{"formula": "SnReS4", "sg": "P2/m", "xc": "r2SCAN+rVV10", "formation energy [eV/atom]": -0.41}
{"formula": "rhombohedral Mg2TiGeO6", "sg": "R3", "xc": "PBEsol", "remark": "doubtful: it includes the strain energy of another functional's geometry", "formation energy [eV/atom]": -2.59}
{"formula": "monoclinic Cd5Zn3Te8", "sg": "Cm", "xc": "PBE+D3(BJ)", "remark": "doubtful: it includes the strain energy of another functional's geometry", "formation energy [eV/atom]": -0.34}
{"formula": "orthorhombic Cu3PAs", "sg": "Pmm2", "xc": "PBE", "formation energy [eV/atom]": 0.19}
{"formula": "Na2Mn2PAs", "sg": "P4mm", "xc": "PBE", "formation energy [eV/atom]": -0.47}
{"formula": "CuPt-type InGaAs2", "xc": "PBEsol", "formation energy [eV/atom]": -0.23}
{"formula": "monoclinic ScInAl4N6", "sg": "Cm", "xc": "PET-MAD-S 1.6 (machine-learned potential)", "formation energy [eV/atom]": -1.43}
{"formula": "2H-SiC", "sg": "P63mc", "xc": "PBEsol", "formation energy [eV/atom]": -0.27, "experiment": "SiC (β, F-43m): formation enthalpy = -65 kJ/mol (298.15 K)"}
{"formula": "orthorhombic KScNb2O6", "sg": "Amm2", "xc": "r2SCAN", "remark": "doubtful: it includes the strain energy of another functional's geometry", "formation energy [eV/atom]": -2.77}
{"formula": "monoclinic WVO4", "sg": "P2/c", "xc": "PBEsol", "formation energy [eV/atom]": -2.27}
{"formula": "cubic Ti3InN4", "sg": "Pm-3m", "xc": "r2SCAN", "formation energy [eV/atom]": -1.20}
{"formula": "tetragonal ScGaAl2N4", "sg": "P-42m", "xc": "PBE", "formation energy [eV/atom]": -1.32}